Crystal, Symmetry, Method, Remark, Result
Cd2 In1 N4 P1, "Pmn21, orthorhombic", HSE06, -, volume 13.3 Å³/atom
As1 Ga1 In1 N1, "Pmn21, orthorhombic", MS2, doubtful: it includes the strain energy of another functional's geometry, formation energy -0.08 eV/atom